With HSE06 ΔSCF on r²SCAN geometries, we obtain for an In atom (neighbours O at 2.07, 2.08, 2.12, 2.19 and 2.28 Å; nearest metal In at 3.18 Å; 2.79 Å from the defect) at interstitial H (charge +1; as a hydroxyl; nearest metals In at 2.4 Å, In at 2.6 Å, Zn at 2.8 Å, In at 2.8 Å and In at 2.8 Å) in amorphous In-Zn mixed oxide with a molar In-to-Zn ratio of 5:1 (remark: not checked against measurements; a learned potential made the glass; without the cell's charged background, about 0.2 eV higher per unit of positive charge) a core-level In 3d binding-energy shift (relative to its element's mean in the defect-free film) of 0.38 eV.

With HSE06 ΔSCF on r²SCAN geometries, we obtain for an In atom (neighbours O at 2.15, 2.19, 2.20 and 2.20 Å; H at 1.74 Å; nearest metal Zn at 3.08 Å; 1.74 Å from the defect) at an O vacancy with one H 3.7 Å away (charge -1; as H on metal; the missing O was bonded to 1 In and 2 Zn; the metals nearest to the vacant site are Zn at 1.7 Å, In at 1.8 Å, Zn at 1.8 Å, Zn at 3.0 Å and In at 3.4 Å) in amorphous In-Zn mixed oxide with a molar In-to-Zn ratio of 2:1 (remark: not checked against measurements; a learned potential made the glass; it may ionize in a larger cell; metals trap two of the electrons, and in HSE06 such forms are almost never as stable as charge +1; without the cell's charged background, about 0.2 eV higher per unit of positive charge) a core-level In 3d binding-energy shift (relative to its element's mean in the defect-free film) of 0.03 eV.